Computed values

formula & case & theory & remark & ¹¹⁵In NQCC (C_Q) [MHz] \\
\hline
amorphous indium gallium zinc oxide with an atomic ratio of In:Ga:Zn = 5:1:6 & In atom (bonded to 6 O; 3.59 Å from the defect) at an O vacancy (charge 0; the missing O was bonded to 1 In and 3 Zn; nearest metals In at 1.5 Å, Zn at 1.8 Å, Zn at 1.9 Å, Zn at 2.6 Å and Zn at 3.0 Å) & HSE06 on r2SCAN geometries & such values missed their lab check, which had only other elements; a learned potential made the glass & 250 \\